First-principles data

Task: estimate the DFT (r2SCAN) result for triiron aluminide (#139).
Answer: interband ε2 (0.5 eV) 53, interband ε2 (0.75 eV) 25, interband ε2 (1 eV) 20, interband ε2 (1.25 eV) 22, interband ε2 (1.5 eV) 19 and interband ε2 (2 eV) 17